{"formula": "titanium silicon carbide (Ti3SiC2)", "sg": "P63/mmc", "case": "O_i, alternative low-energy configuration, O coordinated to 3 Si and 2 Ti, 1.77 Å from the closest Si site of the defect-free lattice", "xc": "DFT-r2SCAN", "shortest oxygen-silicon distance [Å]": 1.95, "shortest oxygen-titanium distance [Å]": 2.07}